Computed values

Compound  Symmetry  Functional  Remark  ΔH<sub>f</sub> [eV per atom]  expt.
PtPdAuIn  Pmm2  PET-MAD-S 1.6 (machine-learned potential)  -  -0.37  -
ordered NbS<sub>0.75</sub>Se<sub>0.5</sub>Te<sub>0.75</sub>  Pm  rev-vdW-DF2  -  -0.82  -
N3 V1 Zr2  P-3m1  PET-OMat-S (machine-learned potential)  -  -1.50  -
BiSbP2O10  P-1  MACE-MPA-0 (machine-learned potential)  -  -1.79  -
Ni1 Si1 V1  F-43m  PBEsol  -  -0.36  -
CdMg2O3  R3  LDA  doubtful: it includes the strain energy of another functional's geometry  -2.31  -
ordered In<sub>0.2</sub>Ga<sub>0.8</sub>As  I-4  LDA  doubtful: it includes the strain energy of another functional's geometry  -0.30  -
tetragonal WSi<sub>2</sub>  -  optB88-vdW  doubtful: it includes the strain energy of another functional's geometry  -0.15  formation enthalpy -22 kcal/mol (C11 tetragonal)